Calculated properties

* Hf3Zr3CN3 (#8): r²SCAN density of states within about 0.4 eV of the Fermi level 0.475 states/eV per atom
* CaAuBi (Cmc21), neutral Au vacancy, 24-atom cell: PBEsol (remark: doubtful: the average over energy may be far from the value at the Fermi level itself, and can even change the other way) density of states within about 0.4 eV of the Fermi level 0.164 states/eV per atom